## Hg3Tl6SeS2 (C2/m, monoclinic)
r²SCAN+rVV10 results
volume: 29.6 Å³ per atom

## BiScSe2 (R-3m, rhombohedral)
r²SCAN+rVV10 results
volume: 27.2 Å³ per atom